First-principles data

According to LAK on r²SCAN geometries, an O atom (neighbours Zn at 1.95 Å (which has 4 O), Zn at 1.99 Å (5 O), Zn at 2.05 Å (4 O), In at 2.31 Å (5 O); H at 2.22 Å; 2.22 Å from the defect) at interstitial H (charge 0; as H on metal; nearest metals Zn at 1.8 Å, Zn at 2.0 Å, In at 2.3 Å, In at 3.0 Å and Zn at 3.1 Å) in amorphous ternary oxide containing indium and zinc in a mole ratio of 1 to 3 (remark: a learned potential made the glass; the structure isn't a minimum in HSE06; this form is never the stable one in HSE06) has an isotropic ¹⁷O hyperfine constant a_iso of -50.0 MHz, a ¹⁷O hyperfine coupling A_xx (smallest-magnitude principal value) of -23.0 MHz, a ¹⁷O HFC tensor principal value of intermediate magnitude of -24.0 MHz and a largest-magnitude ¹⁷O A-tensor principal component of -103 MHz. According to HSE06, a peroxo species hosting self-trapped holes (charge state +2) in amorphous In-Ga-Zn-O (cation composition 3:1:1) (on atoms within a few Å of an O site at the top of the valence band, originally bonded to Zn at 1.98 Å, Ga at 2.01 Å, In at 2.14 Å, In at 2.27 Å) (remark: a learned potential made the glass; not checked against measurements, and a related check on crystals missed; one site in one model) has a (2+/0) thermodynamic transition level below the conduction band edge of 1.27 eV and a (2+/0) thermodynamic transition level above the valence band edge of 0.85 eV. According to RPBE ΔSCF on r²SCAN+rVV10 geometries, an O atom (bonded to Ru, and to Si of the surface; one of 3 alike) of intact adsorbed RuO4 on clean NiSi(010) (Pnma setting, b the shortest axis) (coverage 0.89 per nm²) (remark: its lab check passed, but had no case like this; the thin slab distorts; the surface is metastable, as it has a lower form; partly dissociated, with a bond stretched by over 18%; at best metastable, as a reacted form is lower) has an O 1s binding energy (referenced to the Fermi level, calibrated to one measured line) of 529.35 eV. According to harmonic transition-state theory on rev-vdW-DF2, decomposition of chemisorbed SiH into hydrogen and silicon adatoms on Mo(110) pre-covered with 14.3 silicon atoms per nm² (1.12 nm² cell) (remark: this method missed its lab check on clean surfaces' barriers; the surface itself rearranges; the layer rearranges into a higher form than its reference, and a lower one may exist) has a log10 of the reverse rate constant in s⁻¹ at 300 °C, per site at unit coverages of 8.0. At the rev-vdW-DF2 level, interstitial boron just below the tantalum (110) surface (1.6 B atoms/nm², most stable site 2.15 to 4.3 Å deep) (remark: this method missed its lab check on pure metals) shows an E_abs(B) vs. BH3(g) − 3/2 H2(g) (exothermic if < 0) of -0.96 eV and a ΔE vs. B(ads) of 0.11 eV. According to RPBE//r²SCAN+rVV10, the reaction AsH2C(CH3)3(g) → AsHC(CH3)3* + H* (dissociative adsorption) at neighbouring atoms of two dimers in one row (bare Ge and bare Ge) on clean Si(001)-2x1 (2.36 nm² cell) (remark: not checked against measurements) has a pre-reaction adsorption energy, negative when bound of -0.47 eV. According to PBE0-D3(BJ)/SMD//B3LYP-D4 with no outer waters, the aqueous equilibrium [Zn(H2O)6]²⁺ + C3H4N2 ⇌ [Zn(C3H4N2)(H2O)5]²⁺ + H2O (ligand, in any protonation state: imidazole) (remark: the same calculation in ωB97M-V/SMD missed its lab check; the method's mean absolute error on like measurements is 8.8 log units) has a log10 of the association constant at 25 °C of 3.2. According to r2SCAN, H_O (one H on an O site) in amorphous In-Ga-Zn oxide with In:Ga:Zn = 1:1:2 (mean over sites) (remark: a learned potential made the glass; not checked against measurements) has a reaction energy per H atom for vacancy filling by H2 gas (negative if favourable), vacancy charge 0 empty and +1 filled, E_F at the conduction band minimum of -0.45 eV and a reaction energy per H atom for vacancy filling by H2 gas (negative if favourable), vacancy charge +2 empty and +1 filled, E_F at the conduction band minimum of -0.37 eV.